DFT results

Q: What does LDA on r²SCAN+rVV10 geometries give for a free-standing (001) film of 10 cation layers cut from rutile (P42/mnm) TiO2 (2×2 cell, with 4 × (O replaced by 2 F) on each face per 84 Å² cell) (remark: not checked against measurements; these methods wrongly put other TiO2 phases below rutile)?
A: The energy relative to the bulk rutile (P42/mnm) phase and free HF and H2O at 0 K is -26.0 meV per cation.